r2SCAN+rVV10 with HSE06 band edges run on MoTe₂/SnSe₂ vdW heterojunction (remark: unreliable, as it has next to no gap; this method failed a lab check: barrier for holes) finished: VBM of SnSe₂ relative to MoTe₂ = -1.232 eV
r2SCAN+rVV10 run on I4/mcm CoSn₂(100)/Fm3̄m Rb₂TeCl₆(111) (remark: this method failed a lab check: work of separation) finished: ideal work of separation (W_sep) = 0.24 J/m²
r2SCAN with HSE06 band edges run on interface between In₃Be and a-Al₂O₃ (remark: a learned potential made the glass; doubtful) finished: ΦBp = 4.575 eV
HSE06 with r2SCAN's spin-orbit shift run on SnSe on MoSi2N4 finished: theoretical band gap of MoSi₂N₄ = 2.396 eV, theoretical band gap of SnSe = 1.510 eV
r2SCAN+rVV10 run on Im3̄m Ir₃Ge₇(100)/Fm3̄m LiBr(100) (remark: this method failed a lab check: work of separation) finished: ideal work of separation (W_sep) = 0.41 J/m²
r2SCAN with HSE06 band edges run on film of TiCo₂Ga on 4H-SiC(0001̄) (remark: this method failed its lab check) finished: ΦBn = 1.79 eV, ΦBp = 1.34 eV
HSE06 run on film of P4̄m2 HgCdTe₂(100) [zincblende (110)] on P4̄m2 CdZnTe₂(100) [zincblende (110)], coincidence cell 3 (remark: not checked against measurements) finished: VBM of HgCdTe₂ relative to CdZnTe₂ = 0.14 eV, CBM of HgCdTe₂ relative to CdZnTe₂ = -0.94 eV
r2SCAN+rVV10 with HSE06 band edges run on Tl(0001) on PbF2(111) (fluorite structure) finished: ΦBn = 1.66 eV
a dielectric-dependent hybrid+SOC run on β-AlGaO3/β-Ga2O3 on β-Ga2O3(001) (remark: this method failed a lab check: barrier for holes) finished: VBM of β-AlGaO₃ relative to β-Ga₂O₃ = -0.140 eV
r2SCAN+rVV10 run on W(110) on Nb2O5(100) (B-type pentoxide structure) (remark: this method failed a lab check: a work of adhesion's change between two substrates) finished: separation work = 2.41 J/m², work of adhesion (capped at twice the metal surface energy) = 2.41 J/m², Young's contact angle = 113 degrees
r2SCAN+rVV10 with HSE06 band edges run on YPO₄(100)/CuZn(110) interface finished: ΦBn = 3.55 eV
r2SCAN with HSE06 band edges run on TiGe2 on 3C-SiC(110) (remark: this method failed its lab check) finished: ΦBn = 0.53 eV, ΦBp = 1.69 eV
r2SCAN+rVV10 run on P6/mmm CoSn(101̄0)/Cmc2₁ Ca₃Ti₂O₇(100) finished: shortest nearest-neighbour distance across the interface = 1.98 Å, interface dipole = 2.13 eV
r2SCAN+rVV10 run on I4/mmm MoSi₂(001)/I4₁/amd YSi₂(001) finished: ideal work of separation (W_sep) = 2.40 J/m², shortest nearest-neighbour distance across the interface = 2.24 Å, work function of MoSi₂ minus that of YSi₂ = 0.11 eV
r2SCAN+rVV10 run on Pm-3m NiAl(110) on Pm-3m NdB6(111) finished: ideal work of separation (W_sep) = 2.02 J/m², shortest nearest-neighbour distance across the interface = 2.00 Å, work function of NiAl minus that of NdB₆ = 0.83 eV
r2SCAN+rVV10 with HSE06 band edges run on Pmmn CuTe(001) on F-43m SiGe(110) (remark: this method failed a lab check: a barrier's change between two metals on one substrate) finished: ΦBn = 0.59 eV, ΦBp = 0.42 eV